{"compound": "tetragonal ScZr3Rh12", "space_group": "P4/mmm", "system": "neutral Zr-on-Rh antisite defect (Zr_Rh) (site 4 of 5), 32-atom cell", "method": "r2SCAN", "average outward breathing displacement of the defect's nearest neighbours [Å]": 0.072, "largest host-atom relaxation distance [Å]": 0.274}
{"compound": "hexagonal Ti2MoAlC2", "space_group": "P63mc", "system": "neutral Al vacancy (V_Al), 48-atom cell", "method": "r2SCAN", "average outward breathing displacement of the defect's nearest neighbours [Å]": -0.005, "largest host-atom relaxation distance [Å]": 0.050}
{"compound": "monoclinic ZrTa5Mo6", "space_group": "C2/m", "system": "neutral Zr-on-Ta antisite defect (Zr_Ta) (site 1 of 3), 24-atom cell", "method": "r2SCAN", "average outward breathing displacement of the defect's nearest neighbours [Å]": 0.035, "largest host-atom relaxation distance [Å]": 0.036}
{"compound": "Sr2PdGa3", "space_group": "P-6m2", "system": "neutral Ga-on-Pd antisite, 24-atom cell", "method": "r2SCAN", "average outward breathing displacement of the defect's nearest neighbours [Å]": 0.020, "largest host-atom relaxation distance [Å]": 0.047}
{"compound": "MgScS2", "space_group": "R-3m", "system": "neutral Mg vacancy, 28-atom cell", "method": "r2SCAN", "average outward breathing displacement of the defect's nearest neighbours [Å]": 0.080, "largest host-atom relaxation distance [Å]": 0.081}
{"compound": "monoclinic Pb6S2SeTe3", "space_group": "C2", "system": "neutral S vacancy (V_S) (site 2 of 2), 36-atom cell", "method": "HSE06", "average outward breathing displacement of the defect's nearest neighbours [Å]": -0.037, "largest host-atom relaxation distance [Å]": 0.181}
{"compound": "trigonal BaPb2S3", "space_group": "P-3m1", "system": "neutral Pb-on-S antisite defect (Pb_S) (next to 6 Pb), 24-atom cell", "method": "r2SCAN", "average outward breathing displacement of the defect's nearest neighbours [Å]": 0.108, "largest host-atom relaxation distance [Å]": 0.115}
{"compound": "monoclinic Mg3La4", "space_group": "P2/m", "system": "neutral La-on-Mg antisite defect (La_Mg), 28-atom cell", "method": "PBEsol", "average outward breathing displacement of the defect's nearest neighbours [Å]": 0.117, "largest host-atom relaxation distance [Å]": 0.121}
{"compound": "monoclinic Ni2Al9", "space_group": "P21/c", "system": "neutral Al vacancy (V_Al) (site 5 of 5), 44-atom cell", "method": "r2SCAN", "remark": "doubtful: the result may have an error that comes from the set-up or the analysis", "average outward breathing displacement of the defect's nearest neighbours [Å]": 0.084}
{"compound": "monoclinic MgZn3SeTe3", "space_group": "Cm", "system": "neutral Te vacancy (V_Te) (next to 4 Zn), 32-atom cell", "method": "PBEsol", "average outward breathing displacement of the defect's nearest neighbours [Å]": -0.263, "largest host-atom relaxation distance [Å]": 0.916}
{"compound": "tetragonal Ag12InAl3", "space_group": "P4/mmm", "system": "neutral Ag vacancy (V_Ag) (site 2 of 5), 32-atom cell", "method": "r2SCAN", "average outward breathing displacement of the defect's nearest neighbours [Å]": -0.047, "largest host-atom relaxation distance [Å]": 0.078}
{"compound": "Fe12PtPd3", "space_group": "Im-3m", "system": "neutral Pd-on-Fe antisite, 32-atom cell", "method": "PBEsol", "average outward breathing displacement of the defect's nearest neighbours [Å]": 0.026, "largest host-atom relaxation distance [Å]": 0.045}